First-principles data

crystal; case; theory; remark; max. Al-Cl bond length (adsorbate) [Å]
AlCl3 on Al-terminated Al3Ti(110) with 15.0 F atoms per nm² preadsorbed; 1.4 nm² surface supercell; rev-vdW-DF2; "the surface itself rearranges; the layer rearranges into a lower form than its reference; an adsorbed state may be short-lived; may include a further rebuilding of the surface"; 2.13
AlCl3 adsorbate on the Al/Ni-terminated NiAl(110) surface carrying 3.0 C2H5C5H4 per nm²; 1.64 nm² surface supercell; rev-vdW-DF2; -; 2.17